DFT results

At the DFT-LDA level, gallium-doped ZrO2 in the polar Pca2_1 phase, Ga on 6.25% of cation sites with compensating V_O on 1.56% of O sites ((111) film, -1% epitaxial strain, one Zr30Ga2O63 SQS supercell) (remark: not checked against measurements; the polar phase is strongly distorted) shows a cell parameter a of 5.184 angstrom, a unit-cell parameter b of 5.004 angstrom and a unit-cell dimension along the c axis of 5.023 angstrom.

At the HSE level, Sc-doped wurtzite AlN with Sc on 20.8% of cation sites (no applied stress, one SQS realization with cell contents Al38Sc10N48) shows a cell parameter a of 3.200 angstrom and a unit-cell dimension along the c axis of 5.002 angstrom.

At the r²SCAN level, cubic rocksalt (B1) GaN with zinc and molybdenum substituting 6.25% and 2.08% of the cations, respectively (no applied stress, one SQS realization with cell contents Ga44Zn3MoN48) (remark: not checked against measurements) shows a cell parameter a of 4.234 angstrom.

At the GGA-PBEsol level, rutile-type TiO2 with 1 Sn substituted for Ti per 8 formula units (P1 film, (101) orientation, epitaxially clamped to MoO2, axes of the rutile aristotype) (remark: not checked against measurements; for one orientation of the dopants) shows a lattice parameter along the a axis of 4.643 angstrom, a b lattice parameter of 4.846 angstrom, a length of lattice vector c of 2.948 angstrom, a Vf.u. of 33.15 Å^3 and a largest departure of a unit-cell angle from 90° of 1.9 degrees.

According to GGA-PBEsol, tetragonal ZrO2 (P4_2/nmc, tetragonal) (tetragonal structure) has a unit-cell edge length a of 3.585 angstrom and a length of lattice vector c of 5.179 angstrom. Measurements on it find a = 5.09, c = 5.18 Å (tetragonal).

At the r²SCAN+rVV10 level, anatase TiO2 co-doped with 1 Mg substituting for Ti and 2 interstitial H per 8 formula units (space group P1, fully optimized lattice, most stable atomic arrangement found, axes referred to ideal anatase with a ≤ b) (remark: not checked against measurements) shows a lattice parameter along the a axis of 3.767 angstrom, a b lattice parameter of 3.768 angstrom, a length of lattice vector c of 9.629 angstrom, a Vf.u. of 34.17 Å^3 and a largest departure of a unit-cell angle from 90° of 0.4 degrees.

According to r²SCAN+rVV10, rutile TiO2 with 2 Ti replaced by Al and 1 oxygen vacancy in a supercell of 24 formula units (lowest arrangement found, stress-free, space group Amm2, the ideal rutile cell's axes a ≤ b) (remark: not checked against measurements) has a lattice parameter along the a axis of 4.572 angstrom, a b lattice parameter of 4.572 angstrom, a length of lattice vector c of 2.949 angstrom, a Vf.u. of 30.82 Å^3 and a largest departure of a unit-cell angle from 90° of 0.7 degrees.

According to GGA-PBEsol, Hf0.5Zr0.5O2:Ti (Pca2₁, Ti on 12.5% of cation sites) (no applied stress, one SQS realization with cell contents Hf14Zr14Ti4O64) (remark: not checked against measurements) has a cell parameter a of 5.225 angstrom, a unit-cell parameter b of 4.992 angstrom and a unit-cell dimension along the c axis of 5.029 angstrom.

According to HSE, Y-doped wurtzite Al0.83Sc0.17N with Y on 12.5% of cation sites (no applied stress, one SQS realization with cell contents Al34Sc8Y6N48) (remark: not checked against measurements) has a cell parameter a of 3.281 angstrom and a unit-cell dimension along the c axis of 5.041 angstrom.

At the r²SCAN level, polar orthorhombic (Pca21) Hf0.5Zr0.5O2 with Ce on 6.25% of the cation sites ((111) film at 0% biaxial strain, one quasi-random Hf15Zr15Ce2O64 cell) (remark: not checked against measurements) shows a cell parameter a of 5.281 angstrom, a unit-cell parameter b of 5.084 angstrom and a unit-cell dimension along the c axis of 5.110 angstrom.

At the HSE level, La-doped wurtzite Al0.75Sc0.25N with La on 4.17% of cation sites (no applied stress, one SQS realization with cell contents Al34Sc12La2N48) (remark: not checked against measurements) shows a cell parameter a of 3.254 angstrom and a unit-cell dimension along the c axis of 5.058 angstrom.

According to r²SCAN, Nb2InC MAX phase has a unit-cell edge length a of 3.181 angstrom and a length of lattice vector c of 14.450 angstrom. Measurements on Nb2InC (P63/mmc) find a = 3.17 Å (MAX phase).

According to r²SCAN+rVV10, layered hexagonal (held flat) ZnO with Mg on 25% of the cation sites, with the dopants filling whole columns along c (stress-free, Zn36Mg12O48 cell) (remark: not checked against measurements) has a cell parameter a of 3.439 angstrom and a unit-cell dimension along the c axis of 4.344 angstrom.

At the GGA-PBEsol level, a rutile-type TiO2–SiO2 superlattice with (001) interfaces (2 and 2 cation planes in turn, stress-free, space group P21, the ideal rutile cell's axes a ≤ b) (remark: not checked against measurements) shows a lattice parameter along the a axis of 4.371 angstrom, a b lattice parameter of 4.372 angstrom, a length of lattice vector c of 2.846 angstrom and a Vf.u. of 27.20 Å^3.

According to HSE, (Li, Ti)-codoped w-GaN with Li on 12.5% and Ti on 25% of cation sites (no applied stress, one SQS realization with cell contents Ga30Ti12Li6N48) (remark: not checked against measurements) has a cell parameter a of 3.235 angstrom and a unit-cell dimension along the c axis of 5.102 angstrom.

According to r²SCAN+rVV10, anatase-type TiO2 doped with 1 Ti-site Be and 2 O-site F per 16 formula units (space group P1, fully optimized lattice, most stable atomic arrangement found, axes referred to ideal anatase with a ≤ b) (remark: not checked against measurements) has a lattice parameter along the a axis of 3.771 angstrom, a b lattice parameter of 3.775 angstrom, a length of lattice vector c of 9.503 angstrom, a Vf.u. of 33.82 Å^3 and a largest departure of a unit-cell angle from 90° of 0.3 degrees.

According to DFT-LDA, zinc blende Al0.75Sc0.25N co-doped with 4.17% Ca and 4.17% Zr on the cation sites (no applied stress, one SQS realization with cell contents Al32Sc12Zr2Ca2N48) (remark: not checked against measurements) has a cell parameter a of 4.515 angstrom.

According to GGA-PBEsol, rocksalt-structured Al0.67Sc0.33N with substitutional La at a cation fraction of 16.7% (no applied stress, one SQS realization with cell contents Al24Sc16La8N48) (remark: not checked against measurements) has a cell parameter a of 4.488 angstrom.

According to r²SCAN, B2 NiBe (remark: the lattice has imaginary phonons at 295 K in one or more functionals) has a unit-cell edge length a of 2.588 angstrom. Experiment gives it a = 2.608 Å (CsCl type (B2)).

At the r²SCAN level, Ge-doped wurtzite Al0.75Sc0.25N with Ge on 12.5% of cation sites and charge-compensating vacancies on 4.17% of cation sites (no applied stress, one SQS realization with cell contents Al28Sc12Ge6N48) (remark: not checked against measurements) shows a cell parameter a of 3.240 angstrom and a unit-cell dimension along the c axis of 5.013 angstrom.

At the r²SCAN level, orthorhombic Pd2Al (Pnma, orthorhombic) (lattice constants ordered as b < a < c) shows a unit-cell edge length a of 5.419 angstrom, a b-axis lattice constant of 4.076 angstrom and a length of lattice vector c of 7.792 angstrom.

According to RPBE, hexagonal CaZn5 (P6/mmm, hexagonal) has a unit-cell edge length a of 5.4814 angstrom and a length of lattice vector c of 4.2957 angstrom. As measured, CaZn5 (P6/mmm) has a = 5.427, c = 4.199 Å (CaCu5 type).

According to r²SCAN, polar orthorhombic (Pca21) ZrO2 with Nd on 6.25% of the cation sites and compensating vacancies on 1.56% of the O sites (stress-free, one quasi-random Zr30Nd2O63 cell) (remark: not checked against measurements) has a cell parameter a of 5.311 angstrom, a unit-cell parameter b of 5.096 angstrom and a unit-cell dimension along the c axis of 5.136 angstrom.

According to r²SCAN, tetragonal Hf3Ge2 (P4/mbm, tetragonal) has a unit-cell edge length a of 7.117 angstrom and a length of lattice vector c of 3.701 angstrom. In the lab, it shows a = 7.06, c = 3.72 Å (U3Si2 type).